Computed values

## Mn3Pd4NiGe2 (R-3m, no. 166)
PBE results
largest spin moment on one atom: 3.900 μB

## Lu2CoMnO6 (P21/c)
PBE+U results
largest spin moment on one atom: 3.230 μB

## CuAlCr2Se6 (R3, no. 146)
HSE06 results
largest spin moment on one atom: 3.090 μB

## nickel oxide, nanosheet, strained -0.75% along both in-plane axes
HSE03 results
remark: doubtful: the cells may be in different spin or electronic states, so their differences needn't come from the stated change
largest spin moment on one atom: 0.016 μB

## layered perovskite rubidium tetrafluoromanganate(II), under biaxial strain of +1.5% in the (001) plane
LDA results
largest spin moment on one atom: 4.782 μB

## Mn4PtO5 (P2/m, no. 10)
r2SCAN results
largest spin moment on one atom: 4.410 μB

## Mn2SSe (C222, no. 21), applied [001]–[100] shear of +2.25%
PBE results
remark: doubtful: differences from other cells or methods may come from unequal k-meshes, smearings or other settings
largest spin moment on one atom: 3.895 μB

## CdCoO2 (P-4m2, no. 115), +1% [110] uniaxial strain
LAK results
largest spin moment on one atom: 2.579 μB

## Ba3IrMn2O9 (R3m, no. 160), under biaxial strain of -3% in the (0001) plane
RPBE results
largest spin moment on one atom: 2.502 μB

## Sr3MnV2O9 (P1, no. 1)
PBE+U results
largest spin moment on one atom: 3.020 μB

## VO2 (Fm-3m)
HSEsol results
largest spin moment on one atom: 1.054 μB

## Co2OF2 (C2/m)
r2SCAN results
largest spin moment on one atom: 2.610 μB

## CaMnSb2 (I4/mmm, no. 139), at 8 GPa
rev-vdW-DF2+U results
largest spin moment on one atom: 4.217 μB

## In2Ni2Ga2O9 (Pbam)
PBE+U results
largest spin moment on one atom: 1.510 μB

## Rb3PdCoO4 (Cmcm)
r2SCAN results
largest spin moment on one atom: 1.760 μB

## CsNiCrF6 (Imma, no. 74)
r2SCAN results
largest spin moment on one atom: 2.860 μB

## BaTi2HfO6 (R32, no. 155)
HSE06 results
largest spin moment on one atom: 0.649 μB

## LiFeHf2O6 (Pmm2, no. 25), at 8 GPa
LAK results
largest spin moment on one atom: 4.110 μB

## VOsC2 (Pnma)
PBE results
largest spin moment on one atom: 0.000 μB

## SrCrSi3O9 (Cc, no. 9)
r2SCAN results
largest spin moment on one atom: 2.080 μB

## BaCoCrF7 (C2/c, no. 15)
r2SCAN results
largest spin moment on one atom: 2.860 μB

## NaV5Nb4O18 (Cm, no. 8)
PBE+U results
largest spin moment on one atom: 1.890 μB

## NaCoNiF6 (P42nm, no. 102)
r2SCAN results
largest spin moment on one atom: 3.200 μB

## ScNiBi (F-43m, no. 216), with the lattice vectors of ScNiSb
r2SCAN results
largest spin moment on one atom: 0.000 μB

## cubic perovskite rubidium manganese fluoride (Pm-3m, no. 221)
r2SCAN results
largest spin moment on one atom: 4.547 μB

## Li2MnN2 (P-3m1, no. 164)
PBEsol results
largest spin moment on one atom: 2.490 μB

## TiNb2TaO8 (Pm, no. 6), under biaxial strain of +3.6% in the (010) plane
PBE results
remark: doubtful
largest spin moment on one atom: 0.000 μB
energy relative to the unstrained cell: 27.03 meV/atom

## LiVSe2 (R-3m, no. 166)
HSE06 results
largest spin moment on one atom: 1.838 μB

## Rb2MnW3O12 (R-3m)
r2SCAN results
largest spin moment on one atom: 2.780 μB

## Y3Fe5GeO14 (P3, no. 143)
PBE+U results
largest spin moment on one atom: 4.250 μB

## β-CrPO4 (Cmcm)
r2SCAN results
largest spin moment on one atom: 2.870 μB
expt.: ordered moment = 2.5 μB (β, CrVO4 type, for Cr, neutron diffraction)

## Ruddlesden–Popper potassium tetrafluoronickelate(II)
LDA results
remark: not the ground state
largest spin moment on one atom: 1.677 μB
expt.: ordered moment = 2 μB (K2NiF4 type, for Ni)